- P42/nmc-phase HfO$_{2}$ with 12.5% Si on the cation sublattice, dopants filling neighbouring cation planes one by one, the planes normal to the b axis of the polar phase, relaxed lattice, Hf$_{28}$Si$_{4}$O$_{64}$ simulation cell: r²SCAN+rVV10 (remark: this method missed its lab check) mean static permittivity (at fixed strain) 30.1, lowest principal static permittivity (at fixed strain) 22.3, middle principal static permittivity (at fixed strain) 32.1, highest principal static permittivity (at fixed strain) 35.9
- tetragonal (P42/nmc) HfO2 with Y on 12.5% of the cation sites and compensating vacancies on 3.12% of the O sites, with the dopants filling adjacent cation planes in turn, normal to the polar phase's a axis, relaxed lattice, Hf$_{28}$Y$_{4}$O$_{62}$ simulation cell: r²SCAN+rVV10 (remark: this method missed its lab check; the tetragonal cell is distorted, and is tetragonal only on average) mean static permittivity (at fixed strain) 30.2, lowest principal static permittivity (at fixed strain) 21.7, middle principal static permittivity (at fixed strain) 28.8, highest principal static permittivity (at fixed strain) 40.1
- Hf$_{0.75}$Zr$_{0.25}$O$_{2}$ (polar orthorhombic Pca2₁) doped with Sc on 6.25% of the cation sublattice and charge-balanced by vacancies on 1.56% of O sites, σ = 0, single SQS configuration, Hf$_{23}$Zr$_{7}$Sc$_{2}$O$_{63}$: DFT-r2SCAN mean static permittivity (at fixed strain) 22.3, static permittivity along the long axis a (at fixed strain) 19.6, static permittivity along b (at fixed strain) 23.8, static permittivity along the polar axis c (at fixed strain) 23.6
- (Al,Ge):ZrO$_{2}$, tetragonal P42/nmc, 6.25% Al plus 3.12% Ge cation-site substitution with compensating vacancies on 1.56% of O sites, σ = 0, single SQS configuration, Zr$_{29}$Al$_{2}$GeO$_{63}$: DFT-r2SCAN (remark: the same calculation in r2SCAN+rVV10 missed its lab check; the tetragonal cell is distorted, and is tetragonal only on average) mean static permittivity (at fixed strain) 34.4, lowest principal static permittivity (at fixed strain) 20.7, middle principal static permittivity (at fixed strain) 37.5, highest principal static permittivity (at fixed strain) 45.1
- Pca21-phase ZrO$_{2}$ doped with 6.25% Al and 6.25% Sc (cation-site basis) and containing 3.12% compensating O vacancies (O-site basis), σ = 0, single SQS configuration, Zr$_{28}$Al$_{2}$Sc$_{2}$O$_{62}$: r²SCAN+rVV10 (remark: a more distorted form of the stress-free polar phase is lower; linear only in small fields) mean static permittivity (at fixed strain) 31.2, static permittivity along the long axis a (at fixed strain) 20.5, static permittivity along b (at fixed strain) 27.3, static permittivity along the polar axis c (at fixed strain) 45.6
- tetragonal (P42/nmc) Hf0.5Zr0.5O2 with Al on 12.5% of the cation sites and Ta on 12.5% of the cation sites, stress-free, one quasi-random Hf12Zr12Al4Ta4O64 cell: r²SCAN+rVV10 (remark: this method missed its lab check; the tetragonal cell is distorted, and is tetragonal only on average) mean static permittivity (at fixed strain) 25.8, lowest principal static permittivity (at fixed strain) 16.7, middle principal static permittivity (at fixed strain) 26.8, highest principal static permittivity (at fixed strain) 33.8
- monoclinic P21/c Hf$_{0.5}$Zr$_{0.5}$O$_{2}$ with 12.5% cation-site Yb doping and 3.12% of O sites vacant for charge compensation, σ = 0, single SQS configuration, Hf$_{14}$Zr$_{14}$Yb$_{4}$O$_{62}$: r²SCAN+rVV10 mean static permittivity (at fixed strain) 17.5, lowest principal static permittivity (at fixed strain) 14.9, middle principal static permittivity (at fixed strain) 18.0, highest principal static permittivity (at fixed strain) 19.5
- perovskite-type CaTiO$_{3}$ with 1 Ti and 1 vacancy, both on the Ca sublattice, per 8 formula units, lowest arrangement found, stress-free, space group Pmm2, pseudocubic axes a ≤ b ≤ c, single domain at 0 K and fixed strain: DFT (LDA) (remark: the same calculation in r2SCAN+rVV10 missed its lab check; a very soft mode makes the permittivity uncertain along one axis; the cell is polar, so this may be a frozen ferroelectric's response; r2SCAN+rVV10 overestimates undoped CaTiO3's permittivity) mean static permittivity 93.9, static permittivity along a 167, static permittivity along b 83.4, static permittivity along c 31.6